Calculations on a Si atom (in Cl5Si2; bonded to 2 Cl and Si, and to O of the surface) of the adsorbed product of the step O-H* + Si2Cl6 → O-Si(SiCl3)Cl2* + HCl (SiCl3 = trichlorosilyl) on (2×1)-reconstructed Ge(100) surface with one Ge–OH and one Ge–H per dimer, all Ge–OH on the same side of the row (coverage 0.78 per nm²) with r2SCAN+rVV10 (remark: the product may have lower forms) yield a smallest bond length d(Si–Cl) of 2.05 Å, a max. Si-Cl bond distance of 2.06 Å, a bond distance R(Si–Si) of 2.32 Å, a bond length between adsorbate Si and surface O of 1.59 Å and a z coordinate relative to the highest non-hydrogen atom of the slab without adsorbate of 1.1 Å. With r2SCAN+rVV10, we obtain for a Si atom (in Cl5Si2; bonded to 2 Cl and Si, and to Si of the surface) of the adsorbed product of the step Si-H* + Si2Cl6 → Si-Si(SiCl3)Cl2* + HCl (SiCl3 = trichlorosilyl) on Si₀.₅Ge₀.₅(100)-(2×1):H with one H per dimer atom (coverage 0.82 per nm²) (remark: one random arrangement of the alloy; the product may have lower forms) a smallest bond length d(Si–Cl) of 2.06 Å, a max. Si-Cl bond distance of 2.07 Å, a bond distance R(Si–Si) of 2.33 Å, a Si–Si bond distance to the substrate surface of 2.34 Å and a z coordinate relative to the highest non-hydrogen atom of the slab without adsorbate of 2.0 Å. Calculations on a Si atom (bonded to 4 Cl, and to 2 O of the surface) of intact adsorbed SiCl4 on (1̄11)-oriented monoclinic ZrO₂ after surface hydroxylation (4.5 × 10¹⁴ OH/cm² in bridging sites) (coverage 0.75 per nm²) with r2SCAN+rVV10 (remark: partly dissociated, with a bond stretched by over 18%; a bond of the surface opens) yield a smallest bond length d(Si–Cl) of 2.15 Å, a max. Si-Cl bond distance of 2.47 Å, a minimum Si–O bond distance to the substrate of 1.74 Å, a d_max(Si–O) to the surface of 1.75 Å and a z coordinate relative to the highest non-hydrogen atom of the slab without adsorbate of 1.1 Å.